First-principles data

crystal & symmetry & system & theory & remark & result \\
\hline
Ba2SrIrO6 & Fm-3m & -2% uniaxial strain along [001] & GGA-PBEsol & not the ground state; doubtful & density of states within about 0.2 eV of the Fermi energy 0.878 states/eV per atom; spin polarization ratio near the Fermi energy 26.18 % \\
rhombohedral ordered HgSe0.5Te0.5 & R3m & - & r²SCAN & - & volume per atom 32.5 Å³ per atom \\
trigonal HfZrTiO6 & P3m1 & - & GW (G₀W₀@PBE) & - & calculated band gap 3.28 eV \\
trigonal Au2CuIn3 & P-3m1 & - & GGA-PBE & - & ΔHf -0.17 eV atom⁻¹ \\
trigonal Au3In2 & P-3m1 & biaxial ε∥ = +2%, (0001) plane & GGA-PBEsol & - & density of states within about 0.2 eV of the Fermi energy 0.299 states/eV per atom \\
orthorhombic InGa2Sb3 & Imm2 & - & PET-MAD-S 1.6 (machine-learned potential) & - & volume per atom 30.8 Å³ per atom \\
tetragonal ordered In0.5Ga0.25Al0.25P & P-4m2 & - & GFN1-xTB (tight binding) & - & elastic stiffness c44 38.69 GPa; Poisson's ratio (Hill) 0.315; HV (empirical estimate) 4.586 GPa; longitudinal sound speed in the polycrystalline material 5.354 km s⁻¹; polycrystalline shear wave velocity 2.784 km s⁻¹; elastic Debye temperature θD 322.2 K \\
trigonal ordered ZnTe0.25S0.25Se0.5 & P3m1 & +2% biaxial strain parallel to (0001), zero out-of-plane strain & LDA & - & electron band mass 0.10 mₑ \\